How well do first-principles methods describe cubic BAs?

### Debye temperature
| source | value | notes |
|---|---|---|
| r2SCAN | 700.5 K | calculated |
| PET-OMAD-S (machine-learned potential) | 623.8 K | calculated |
| r2SCAN+D3(BJ) | 705.8 K | calculated |
| PBE | 672 K | calculated |
| PET-OMat-S (machine-learned potential) | 656.3 K | calculated |
| PET-OMAD-S+D3(BJ) (machine-learned potential) | 630.5 K | calculated |
| LDA | 690.5 K | calculated |
| AM05 | 679.3 K | calculated |
| PET-MAD-S 1.6 (machine-learned potential) | 655.4 K | calculated |
| PBE+D3 | 676.2 K | calculated |
| MACE-MPA-0 (machine-learned potential) | 543 K | calculated |
| r2SCAN+rVV10, from the elastic constants | 699 K | calculated |
| PBEsol | 677.9 K | calculated |
| LAK | 709 K | calculated |
| experiment | 800 K | zincblende |